Pt6Cu5Sb in Immm, no. 71, (001) facet, 5.9-Å-thick slab
functional: r2SCAN+SOC
mean density of states in a window of roughly ±0.2 eV centred on EF: 0.516 states/eV per atom

Rh5In6 in Immm, (001) surface, 6.8 Å film
functional: PBEsol
mean density of states in a window of roughly ±0.2 eV centred on EF: 0.471 states/eV per atom

Si4GeCSn2 in Pm
functional: rSCAN
mean density of states in a window of roughly ±0.4 eV centred on EF: 0.114 states/eV per atom

V5Cr4 in I4/mmm, no. 139, (110) facet, 6.1-Å-thick slab
functional: r2SCAN
mean nearest-neighbour distance: 2.452 Å
height difference between the highest and lowest nuclei in the film: 4.005 Å
shortest nearest-neighbor distance: 2.444 Å

Ag2TeI4 in I4/m, no. 87, (100) facet, 8.0-Å-thick slab
functional: PBEsol
ionisation energy: 5.95 eV

CoRhPtAl4 in C2/m, no. 12
functional: r2SCAN
mean density of states in a window of roughly ±0.4 eV centred on EF: 0.328 states/eV per atom
alloy formation enthalpy from the R-3m parent compounds Co2PtAl4 and Rh2PtAl4: 6.024 meV per atom

Sr4Bi2O in I4mm, no. 107, (100) facet, 9.9-Å-thick slab
functional: PBEsol
surface formation energy: 0.70 J/m²

Ca2TiRh4As3 in P-4m2, no. 115, neutral Ca interstitial, 30-atom supercell
functional: r2SCAN
largest displacement of a host atom: 2.018 Å